tetragonal VNi6Al in P4/mmm, no. 123 | DFT-r2SCAN | volume-normalized absorption cross section of a small nanosphere in water (400–700 nm): 10 μm²/μm³ | volume-normalized absorption cross section of a small nanosphere in water (700–1350 nm): 2.1 μm²/μm³
CsK3Cd2Pb2 in Pm | DFT-r2SCAN | mean atoms-in-molecules (AIM) basin volume for Cs: 43.8 Å³ | mean atoms-in-molecules (AIM) basin volume for K: 27.6 Å³ | mean atoms-in-molecules (AIM) basin volume for Cd: 41.3 Å³ | mean atoms-in-molecules (AIM) basin volume for Pb: 60.5 Å³
hexagonal Sc3Pd2Zn3 in P-62m, no. 189 | DFT-r2SCAN | D(EF): 0.63 per eV per atom
monoclinic Y4PtSeS2 in P2/m, no. 10 | DFT-r2SCAN | Y 4d partial density of states at the Fermi level per eV per Y atom: 0.74 | Pt 5d partial density of states at the Fermi level per eV per Pt atom: 0.11 | Se 4p partial density of states at the Fermi level per eV per Se atom: 0.067 | S 3p partial density of states at the Fermi level per eV per S atom: 0.078
rhombohedral Y4P3 in R-3m, no. 166 | r²SCAN+rVV10 | avg. Bader charge (Y): 1.48 e | avg. Bader charge (P): -1.98 e
MnRhGe in P63/mmc | DFT-r2SCAN | Mn 3d partial density of states at the Fermi level per eV per Mn atom: 0.31 | Rh 4d partial density of states at the Fermi level per eV per Rh atom: 0.47 | Ge 4s partial density of states at the Fermi level per eV per Ge atom: 0.039 | Ge 4p partial density of states at the Fermi level per eV per Ge atom: 0.31
Cs9Tl4O3 in I23 | DFT-r2SCAN | D(EF): 0.36 per eV per atom
tetragonal FePdPt4 in P4/mmm, no. 123 | DFT-r2SCAN | slope of ln(magnetic moment) vs. ln(volume): 0.96 | K: 236 GPa
RbGdNiO3 in Cmcm | r²SCAN+U | magnetization M: 0.00 μB per atom
Cs2NaAlBr6 in P-3m1 | r²SCAN with spin–orbit coupling | hole-band spin splitting: 0.00 meV | valence-band linear Rashba/Dresselhaus spin-splitting coefficient: 0.00 eV Å | conduction-band spin splitting: 0.00 meV | spin-splitting coefficient αCB: 0.00 eV Å
A15 V3Pt | DFT-r2SCAN | volume-normalized absorption cross section of a small nanosphere in water (400–700 nm): 11 μm²/μm³ | volume-normalized absorption cross section of a small nanosphere in water (700–1350 nm): 2.6 μm²/μm³
monoclinic Y4PTeSe2 in P2/m, no. 10 | r²SCAN+rVV10 | formation energy from the elements: -1.92 eV per atom
tetragonal Ti2Pd2Cu2InAl in P-4m2, no. 115 | DFT-r2SCAN | minimum Pd–Al interatomic distance: 2.62 angstrom | minimum Ti–Pd interatomic distance: 2.62 angstrom | minimum Ti–Cu interatomic distance: 2.63 angstrom | minimum Cu–In interatomic distance: 2.75 angstrom
SrV2SiO8 in P-3 | DFT-HSE06 | calculated minimum direct energy gap: 4.81 eV | calculated band gap with SOC: 4.72 eV
tetragonal LaYSbO2 in I4mm, no. 107 | DFT-r2SCAN | volume-normalized absorption cross section of a small nanosphere in water (400–700 nm): 13 μm²/μm³ | volume-normalized absorption cross section of a small nanosphere in water (700–1350 nm): 20 μm²/μm³
tetragonal Zr2Pd2Ag2InAl in P-4m2, no. 115 | DFT-r2SCAN | L*: 71 | CIELAB a* (+ red, − green): -2 | CIELAB b* (+ yellow, − blue): 5 | C*ab: 5
tetragonal BiGaCrO6 in P42nm, no. 102 | DFT-HSE06 | calculated band gap Eg: 2.29 eV
YScIn2Te4 in P2/m | r²SCAN+rVV10 | volume-normalized absorption cross section of a small nanosphere in water (400–700 nm): 6.3 μm²/μm³ | volume-normalized absorption cross section of a small nanosphere in water (700–1350 nm): 0.84 μm²/μm³
monoclinic Ti4Cu2In5 in P2/m, no. 10 | DFT-r2SCAN | volume: 18.3 Å3/atom
cubic Mg3AgIn in Pm-3m, no. 221 | DFT-r2SCAN | real dielectric function ε1(633 nm): -24 | ε″(633 nm): 21
orthorhombic ScHf3Rh4 in Pmmm, no. 47 | DFT-r2SCAN | free-carrier plasma frequency: 5.57 eV | Fermi-surface rms average of vF: 5.40 ×10⁵ m/s | bulk resistivity × electron mean free path: 9.15 ×10⁻¹⁶ Ω m² | smallest principal plasma frequency: 4.31 eV | largest principal value of ωp: 6.39 eV | ρλ product along the best axis: 7.35 ×10⁻¹⁶ Ω m²
tetragonal HfTiPd2Cu2In2 in P-4m2, no. 115 | DFT-r2SCAN | formation energy from the elements: -0.44 eV per atom
monoclinic K2SnP2O7 in P21/c, no. 14 | DFT-r2SCAN | bulk-to-shear modulus ratio: 1.75 | longitudinal wave speed cL: 4.18 km/s | shear sound velocity: 2.38 km/s | average elastic wave velocity vm: 2.64 km/s | θD: 312 K | κL,min: 0.78 W m-1 K-1
orthorhombic La3YS4 in Cmmm, no. 65 | DFT-r2SCAN | bare intraband plasma frequency ħω_p: 5.31 eV | lowest volume plasmon energy Ep: 12.01 eV | −ε1/ε2 at 633 nm: 1.6 | solar absorptance of an opaque sample: 34 % | fraction of daylight transmitted by a 10-nm-thick film: 74 % | width of the hyperbolic frequency range: 0.00 eV
tetragonal Mg30MnCrO32 in P4/mmm, no. 123 | r²SCAN+U | energy above the hull (EAH): 24 meV atom⁻¹ | crystallographic density Dx: 3.72 g/cm³
Ba2ZnGa3 in Cm | DFT-r2SCAN | Ba 5d partial density of states at the Fermi level per eV per Ba atom: 0.50 | Zn 3d partial density of states at the Fermi level per eV per Zn atom: 0.011 | Ga 4s partial density of states at the Fermi level per eV per Ga atom: 0.025 | Ga 4p partial density of states at the Fermi level per eV per Ga atom: 0.57
triclinic C17H20F2N4O3S in P1, no. 1 | r²SCAN+rVV10 | pressure derivative of the band gap: -71.4 meV/GPa | calculated change in band gap per unit volumetric strain: 0.93 eV | calculated hydrostatic deformation potential of the lowest direct gap (dE/d ln V): 0.58 eV | K: 13.1 GPa
Ir5CuGa6 in P2/m | DFT-r2SCAN | formation energy from the elements: -0.36 eV per atom
monoclinic KAlS2 in C2/c, no. 15 | r²SCAN+rVV10 | minimum Al–S interatomic distance: 2.25 angstrom | minimum K–S interatomic distance: 3.22 angstrom
monoclinic Cs2RbTl3Cl6 in C2/m, no. 12 | r²SCAN+rVV10 | volume: 35.5 Å3/atom
Ti6ZnTe2 in P-62m | DFT-r2SCAN | tellurium 5p occupation number per atom: 4.4 | occupied Te 5p band center relative to the Fermi level: -5.35 eV
tetragonal Hf2ZrCo2 in P4/mbm, no. 127 | DFT-r2SCAN | Hf 5d partial density of states at the Fermi level per eV per Hf atom: 0.88 | Zr 4d partial density of states at the Fermi level per eV per Zr atom: 1.32 | Co 3d partial density of states at the Fermi level per eV per Co atom: 0.73